DFT results

[LDA] tetragonal BaBiY (I4/mmm, tetragonal), (0 0 1) surface plane, 9.1 Å thick: work function = 2.10 eV
[LDA] Zr2Ni2GaSb (I-42d), (110) surface, 8.4 Å film: work function = 4.07 eV
[HSE03] Hf3Zr6N (Cmc21), (010) surface, 8.4 Å film: work function = 3.45 eV
[v2-sregTM] hexagonal AlAuHf (P-62m, hexagonal), (10-10) surface plane, 11.7 Å thick: work function = 4.01 eV